{"compound": "MgLa2Zn", "space_group": "Fm-3m", "method": "r²SCAN+D3(BJ)-ATM", "density of states within about 0.2 eV of the Fermi level [states/eV per atom]": 0.943, "mean Fermi velocity [10⁵ m/s]": 3.636}
{"compound": "monoclinic Ba6NO3F2", "space_group": "#12", "system": "(010) surface, 11.7 Å film", "method": "vdW-DF-C09", "density of states within about 0.2 eV of the Fermi level [states/eV per atom]": 0.278}
{"compound": "CaPdBi", "space_group": "F-43m", "method": "WC", "density of states within about 0.2 eV of the Fermi level [states/eV per atom]": 0.719, "mean Fermi velocity [10⁵ m/s]": 4.658}
{"compound": "orthorhombic YPtAg", "space_group": "#63", "method": "r²SCAN", "density of states within about 0.2 eV of the Fermi level [states/eV per atom]": 0.406}
{"compound": "BaSrMgPd", "space_group": "R3m", "system": "(11-20) surface, 9.1 Å film", "method": "AM05", "density of states within about 0.2 eV of the Fermi level [states/eV per atom]": 0.519}
{"compound": "orthorhombic CaCu2GaGe", "space_group": "#44", "system": "(010) surface, 12.2 Å film", "method": "HSE03", "density of states within about 0.2 eV of the Fermi level [states/eV per atom]": 0.409}
{"compound": "cubic ZrCoNiSn", "space_group": "#216", "system": "(110) surface, 11.0 Å film", "method": "TM", "density of states within about 0.2 eV of the Fermi level [states/eV per atom]": 0.797}
{"compound": "tetragonal Mn2Co4Ga2C", "space_group": "#139", "system": "(101) surface, 4.2 Å film", "method": "PBEsol+SOC", "density of states within about 0.2 eV of the Fermi level [states/eV per atom]": 1.083, "largest spin moment on one atom [μB]": 3.201, "largest orbital moment on one atom, in size [μB]": 0.051}
{"compound": "orthorhombic NbNiTe5", "space_group": "#63", "system": "2D slab, 1 layer", "method": "HSEsol", "density of states within about 0.2 eV of the Fermi level [states/eV per atom]": 0.222}
{"compound": "tetragonal Au2Cu2SnSb", "space_group": "#107", "method": "GGA-PBEsol", "density of states within about 0.2 eV of the Fermi level [states/eV per atom]": 0.311, "shear modulus (Hill average) [GPa]": 30.63, "Young's modulus (Hill average) [GPa]": 84.05, "elastic constant C11 [GPa]": 148.3, "elastic constant C12 [GPa]": 69.24, "elastic constant C13 [GPa]": 99.25}
{"compound": "tetragonal Co2NiGa3", "space_group": "#123", "system": "(110) surface, 7.9 Å film", "method": "r²SCAN", "density of states within about 0.2 eV of the Fermi level [states/eV per atom]": 0.420, "spin polarisation near the Fermi level [%]": -27.71, "largest spin moment on one atom [μB]": 1.242}
{"compound": "rhombohedral Ta2W2Mo", "space_group": "#166", "system": "(10-11) surface, 11.3 Å film", "method": "r²SCAN+SOC", "density of states within about 0.2 eV of the Fermi level [states/eV per atom]": 0.760}
{"compound": "tetragonal BaPtGa3", "space_group": "#107", "system": "(100) surface, 6.7 Å film", "method": "HSE", "density of states within about 0.2 eV of the Fermi level [states/eV per atom]": 0.556}
{"compound": "monoclinic Pd8Si2S", "space_group": "#12", "system": "(110) surface, 7.6 Å film", "method": "GGA-PBEsol", "remark": "doubtful: the cells may differ in a second way, such as a distortion that only some of them made, so their differences needn't come from the stated change", "density of states within about 0.2 eV of the Fermi level [states/eV per atom]": 0.481}
{"compound": "rhombohedral Ti", "space_group": "#166", "method": "HSE", "density of states within about 0.2 eV of the Fermi level [states/eV per atom]": 0.703, "mean Fermi velocity [10⁵ m/s]": 3.837}
{"compound": "tetragonal CaPd2PAs", "space_group": "#107", "system": "(100) surface, 8.4 Å film", "method": "HSE", "density of states within about 0.2 eV of the Fermi level [states/eV per atom]": 0.296}